| compound | case | method | remark | result |
|---|---|---|---|---|
| free-standing (010) slab of polar orthorhombic (Pca21) ZrO2 with 6 cation layers | polarization along c, HF adsorbed on both sides, 2 per side per 27 Å² surface cell | r²SCAN+rVV10 | not checked against measurements | spacing between cation layers 1 and 2 (counted from the surface, mean of both faces) 2.324 Å; spacing between cation layers 2 and 3 (counted from the surface, mean of both faces) 2.707 Å; spacing between cation layers 3 and 4 (counted from the surface, mean of both faces) 2.349 Å |
| interstitial H close to the a-SiO2/(-201)-oriented β-Ga2O3 interface | 1.5 Å inside a-SiO2 from interface 2, coordinated by 1 O (q = +1) or 1 Ga (q = -1) | HSE06 hybrid DFT | one site in one model | net spin moment (charge state +1) 0.00 μB; length of the H atom's shortest bond, to O (charge state +1) 0.965 Å; intrinsic atomic orbital (IAO) charge of the H atom (charge state +1) 0.43 e |